First-principles data

rev-vdW-DF2//r2SCAN+rVV10 gives NMe3 adsorbed on amorphous SiO2 with 4.1 F per nm² (coverage 0.69 per nm², intact) (remark: not checked against measurements; one small patch, and a learned potential made the glass; the surface is metastable, as it has a lower form) a ΔE_ads (negative means binding) of -0.53 eV.